With transition-state theory on optB88-vdW//r2SCAN+rVV10 (no better than guessing on published processes), we obtain for the initial uptake of bis(tert-butylimido)bis(dimethylamido)molybdenum after the inhibitor aniline (100 Pa; a full layer wherever it stays) on clean Mo(110) compared with amorphous SiO₂ with an OH density of 4.1 nm⁻² (gas-phase precursor at a pressure of 10 Pa) (remark: r2SCAN+rVV10 missed its lab check on sticking probabilities; first steps on ideal surfaces, not a film's selectivity; one patch of a glass that a learned potential made; the slab has a lower form; this approach missed its lab check on selectivity; uptake on Mo(110) is rough; uptake on SiO2 may be too high) a log10 of the uptake selectivity for Mo(110) over SiO₂ (ratio of rates) at 150 °C of -17.0, a log10 of the uptake selectivity for Mo(110) over SiO₂ (ratio of rates) at 250 °C of -15.7 and a log10 of the uptake selectivity for Mo(110) over SiO₂ (ratio of rates) at 350 °C of -14.8.